First-principles data

r²SCAN gives a Zn atom (bonded to 4 O; 2.89 Å from the defect) at interstitial H (charge +1; as a hydroxyl; nearest metals In at 2.5 Å, In at 2.6 Å, In at 2.7 Å, Zn at 2.9 Å and Ga at 3.2 Å) in a-InGaZnO$_{4}$ (low density, 4.75 g/cc) (remark: not checked against measurements; a learned potential made the glass; without the cell's charged background, about 0.2 eV higher per unit of positive charge; with the core hole its sign may differ) a ΔE$_{B}$(Zn 1s, initial state) with respect to the pristine-film Zn average of 0.46 eV and an initial-state Zn 1s core-level binding energy shift relative to the same atom in the defect-free structure of 0.11 eV.